Simulation summary

Within r2SCAN+rVV10, CeTe in Pm-3m is found to have a first-neighbor distance r(Ce–Te) of 3.37 Å.

CsAgOsCl6 in C2 was studied in r2SCAN+rVV10, where its first-neighbor distance r(Os–Cl) equals 2.32 Å, its first-neighbor distance r(Ag–Cl) equals 2.68 Å and its first-neighbor distance r(Cs–Cl) equals 3.37 Å.

Within DFT-r2SCAN, VNi15Sn4 in P4/mmm is found to have a Ni–Ni nearest-neighbor distance of 2.45 Å, a first-neighbor distance r(V–Ni) of 2.45 Å and a first-neighbor distance r(Ni–Sn) of 2.59 Å.

Sr3Al2N4 in C2/c was studied in DFT-r2SCAN, where its first-neighbor distance r(Al–N) equals 1.91 Å and its first-neighbor distance r(Sr–N) equals 2.58 Å.

Within DFT-r2SCAN, Pb2MgPuO8 in Cmmm is found to have a first-neighbor distance r(Pu–O) of 2.00 Å, a first-neighbor distance r(Mg–O) of 2.12 Å and a first-neighbor distance r(Pb–O) of 2.13 Å.

Within DFT-r2SCAN, EuI3O9 in P21/c is found to have a first-neighbor distance r(I–O) of 1.81 Å and a first-neighbor distance r(Eu–O) of 2.35 Å.

Na3CrPu2Te6 in C2/m was studied in r2SCAN+rVV10, where its first-neighbor distance r(Cr–Te) equals 2.84 Å, its first-neighbor distance r(Pu–Te) equals 3.11 Å and its first-neighbor distance r(Na–Te) equals 3.15 Å.

Within DFT-r2SCAN, Ba2PdPtIn4 in Amm2 is found to have a first-neighbor distance r(Pt–In) of 2.79 Å, a first-neighbor distance r(Pd–In) of 2.80 Å, a first-neighbor distance r(Ba–Pd) of 3.23 Å and a first-neighbor distance r(Ba–Pt) of 3.25 Å.

La2Ag2Al3 in Cmcm was studied in DFT-r2SCAN, where its Al–Al nearest-neighbor distance equals 2.55 Å, its first-neighbor distance r(Ag–Al) equals 2.72 Å and its first-neighbor distance r(La–Al) equals 3.22 Å.

Within DFT-r2SCAN, TmCoIn5 in P4/mmm is found to have a first-neighbor distance r(Co–In) of 2.68 Å, an In–In nearest-neighbor distance of 2.87 Å and a first-neighbor distance r(Tm–In) of 3.20 Å.

Within DFT-r2SCAN, CoPd2Pt9 in P4/mmm is found to have a first-neighbor distance r(Co–Pt) of 2.72 Å, a Pt–Pt nearest-neighbor distance of 2.72 Å and a first-neighbor distance r(Pd–Pt) of 2.76 Å.

Li2MnUTe4 in P2/m was studied in r2SCAN+rVV10, where its first-neighbor distance r(Mn–Te) equals 2.94 Å, its first-neighbor distance r(Li–Te) equals 2.95 Å and its first-neighbor distance r(U–Te) equals 3.02 Å.

Pt2ZrGa in Cmcm was studied in DFT-r2SCAN, where its first-neighbor distance r(Pt–Ga) equals 2.54 Å and its first-neighbor distance r(Zr–Ga) equals 2.89 Å.

Rb4PbNp3O12 in Im-3m was studied in r2SCAN+U, where its first-neighbor distance r(Np–O) equals 1.91 Å, its first-neighbor distance r(Pb–O) equals 2.45 Å and its first-neighbor distance r(Rb–O) equals 3.09 Å.

Rb2PuI4Cl2 in P-1 was studied in r2SCAN+rVV10, where its first-neighbor distance r(Pu–Cl) equals 2.58 Å, its first-neighbor distance r(Pu–I) equals 2.99 Å and its first-neighbor distance r(Rb–Cl) equals 3.36 Å.

Within DFT-r2SCAN, TaMnSi2 in Immm is found to have a first-neighbor distance r(Mn–Si) of 2.31 Å, a Si–Si nearest-neighbor distance of 2.33 Å and a first-neighbor distance r(Ta–Si) of 2.65 Å.

TiSn2V2S6 in C2/m was studied in DFT-r2SCAN, where its first-neighbor distance r(V–S) equals 2.40 Å, its first-neighbor distance r(Ti–S) equals 2.41 Å and its first-neighbor distance r(Sn–S) equals 2.67 Å.

Within DFT-r2SCAN, Ti6IrAu in Pm-3 is found to have a Ti–Ti nearest-neighbor distance of 2.49 Å, a first-neighbor distance r(Ti–Ir) of 2.82 Å and a first-neighbor distance r(Ti–Au) of 2.83 Å.

Within DFT-r2SCAN, Sc3Cu3Sb4 in I-43d is found to have a first-neighbor distance r(Cu–Sb) of 2.58 Å and a first-neighbor distance r(Sc–Cu) of 2.84 Å.

Within DFT-r2SCAN, PuB2C in R-3m is found to have a first-neighbor distance r(B–C) of 1.49 Å and a first-neighbor distance r(Pu–C) of 2.47 Å.

Y2MgCu2 in Cmmm was studied in DFT-r2SCAN, where its Cu–Cu nearest-neighbor distance equals 2.53 Å, its first-neighbor distance r(Mg–Cu) equals 2.87 Å and its first-neighbor distance r(Y–Cu) equals 2.93 Å.

Li2CuCo2O6 in C2/m was studied in r2SCAN+U, where its first-neighbor distance r(Cu–O) equals 1.85 Å, its first-neighbor distance r(Co–O) equals 1.87 Å and its first-neighbor distance r(Li–O) equals 2.07 Å.

Within DFT-r2SCAN, ScTiCo2Sb2 in Pmn21 is found to have a first-neighbor distance r(Ti–Co) of 2.45 Å, a first-neighbor distance r(Co–Sb) of 2.51 Å and a first-neighbor distance r(Sc–Co) of 2.61 Å.

Within r2SCAN+rVV10, Rb3ScAs2 in Ibam is found to have a first-neighbor distance r(Sc–As) of 2.68 Å and a first-neighbor distance r(Rb–As) of 3.44 Å.